magnesium tetraphosphide (P2_1/c) | HSE06 with spin–orbit coupling | undoped Seebeck coefficient (600 K) -55 μV/K
Be5Te3Se2 (I-4m2) | r²SCAN with spin–orbit coupling | undoped Seebeck coefficient (a, 900 K) -277 μV/K | undoped Seebeck coefficient (c, 900 K) -289 μV/K
Ag3SiP7 (P2_1/m) | r²SCAN with spin–orbit coupling (remark: The undoped crystal's own electrons and holes change the coefficient by 10 μV/K or more up to 10¹⁸ per cm³ at 600 K and up to 10¹⁹ at 900 K, and the second set's often at heavier doping and lower temperature too. Those values hang on the gap, and on giving electrons and holes the same relaxation time. r2SCAN usually makes a gap too narrow. HSE06 gives these bands a gap of 0.96 eV) | undoped Seebeck coefficient (best conducting, 300 K) 55 μV/K
CuGeIrS4 (Imma) | HSE06 with spin–orbit coupling | undoped Seebeck coefficient (a, 900 K) -595 μV/K | undoped Seebeck coefficient (b, 900 K) -55 μV/K | undoped Seebeck coefficient (c, 900 K) -552 μV/K
InSbTe2 (R3m) | HSE06 with spin–orbit coupling | undoped Seebeck coefficient (300 K) -9 μV/K | undoped Seebeck coefficient (600 K) 9 μV/K | undoped Seebeck coefficient (900 K) 3 μV/K
BaPdAs2 (Cmcm) | r²SCAN with spin–orbit coupling (remark: The undoped crystal's own electrons and holes change the coefficient by 10 μV/K or more up to 10²¹ per cm³ at 300 K, up to 10²¹ at 600 K and up to 10²¹ at 900 K, and the second set's often at heavier doping and lower temperature too. Those values, of which some even have their sign reversed, hang on the overlap, and on giving electrons and holes the same relaxation time. r2SCAN can close a real gap) | undoped Seebeck coefficient (c, 300 K) -4 μV/K
ScRhSi2 (Pnma) | HSE06 with spin–orbit coupling | undoped Seebeck coefficient (c, 300 K) 3 μV/K | undoped Seebeck coefficient (c, 600 K) 4 μV/K | undoped Seebeck coefficient (c, 900 K) 3 μV/K
La2Zr2O5Se2 (I4/mmm) | r²SCAN with spin–orbit coupling | undoped Seebeck coefficient (a, 900 K) -126 μV/K | undoped Seebeck coefficient (c, 900 K) 1356 μV/K
AgRhS2 (P2_1/m) | HSE06 with spin–orbit coupling | undoped Seebeck coefficient (best conducting, 900 K) -660 μV/K | undoped Seebeck coefficient (second, 900 K) -701 μV/K | undoped Seebeck coefficient (third, 900 K) -692 μV/K
Sr5Si2N6 (C2/c) | r²SCAN with spin–orbit coupling | undoped Seebeck coefficient (best conducting, 900 K) -442 μV/K | undoped Seebeck coefficient (second, 900 K) -953 μV/K | undoped Seebeck coefficient (third, 900 K) -752 μV/K
CuPtRhS4 (Imma) | HSE06 with spin–orbit coupling | undoped Seebeck coefficient (a, 900 K) -507 μV/K | undoped Seebeck coefficient (b, 900 K) -588 μV/K | undoped Seebeck coefficient (c, 900 K) -561 μV/K
WSe2 (P-6m2) | HSE06 with spin–orbit coupling | undoped Seebeck coefficient (600 K) -132 μV/K
Sr3Si2As4 (C2/c) | HSE06 with spin–orbit coupling | undoped Seebeck coefficient (third, 900 K) 84 μV/K
PtN2S2 (C2/m) | r²SCAN with spin–orbit coupling | undoped Seebeck coefficient (900 K) -637 μV/K
4H-germanium | HSE06 with spin–orbit coupling | undoped Seebeck coefficient (300 K) -467 μV/K | undoped Seebeck coefficient (600 K) -309 μV/K | undoped Seebeck coefficient (900 K) -253 μV/K
AsS2 (P2_1) | HSE06 with spin–orbit coupling | undoped Seebeck coefficient (best conducting, 900 K) -539 μV/K | undoped Seebeck coefficient (second, 900 K) 194 μV/K | undoped Seebeck coefficient (third, 900 K) -100 μV/K
TiRhBi (F-43m) | HSE06 with spin–orbit coupling | undoped Seebeck coefficient (600 K) 431 μV/K | undoped Seebeck coefficient (900 K) 321 μV/K
AsTe (P-3m1) | r²SCAN with spin–orbit coupling (remark: The undoped crystal's own electrons and holes change the coefficient by 10 μV/K or more up to 10¹⁹ per cm³ at 300 K, up to 10²⁰ at 600 K and up to 10²⁰ at 900 K, and the second set's often at heavier doping and lower temperature too. Those values, of which some even have their sign reversed, hang on the overlap, and on giving electrons and holes the same relaxation time. r2SCAN can close a real gap) | undoped Seebeck coefficient (a, 300 K) -38 μV/K | undoped Seebeck coefficient (a, 600 K) -26 μV/K | undoped Seebeck coefficient (a, 900 K) -40 μV/K | undoped Seebeck coefficient (c, 300 K) -55 μV/K | undoped Seebeck coefficient (c, 600 K) -13 μV/K
Sb4SiTe7 (P-3m1) | HSE06 with spin–orbit coupling | undoped Seebeck coefficient (a, 600 K) 54 μV/K | undoped Seebeck coefficient (a, 900 K) 41 μV/K | undoped Seebeck coefficient (c, 600 K) 296 μV/K
Ca2Mg2CuP3 (P6_3/mmc) | r²SCAN with spin–orbit coupling (remark: The undoped crystal's own electrons and holes change the coefficient by 10 μV/K or more up to 10¹⁹ per cm³ at 900 K, and the second set's often at heavier doping and lower temperature too. Those values hang on the gap, and on giving electrons and holes the same relaxation time. r2SCAN usually makes a gap too narrow. HSE06 gives these bands a gap of 1.15 eV) | undoped Seebeck coefficient (900 K) 5 μV/K
BiRe2O6 (C2/c) | HSE06 with spin–orbit coupling | undoped Seebeck coefficient (300 K) -13 μV/K
TiSe5 (Cmcm) | r²SCAN with spin–orbit coupling (remark: The undoped crystal's own electrons and holes change the coefficient by 10 μV/K or more up to 10¹⁹ per cm³ at 300 K, up to 10¹⁹ at 600 K and up to 10²⁰ at 900 K, and the second set's often at heavier doping and lower temperature too. Those values, of which some even have their sign reversed, hang on the gap, and on giving electrons and holes the same relaxation time. r2SCAN usually makes a gap too narrow) | undoped Seebeck coefficient (b, 300 K) 52 μV/K
BiGa2S4 (P4/nnc) | r²SCAN with spin–orbit coupling | undoped Seebeck coefficient (a, 900 K) 396 μV/K | undoped Seebeck coefficient (c, 900 K) 298 μV/K
AgSnAsTe3 (P2_1/m) | HSE06 with spin–orbit coupling | undoped Seebeck coefficient (600 K) -102 μV/K | undoped Seebeck coefficient (900 K) -102 μV/K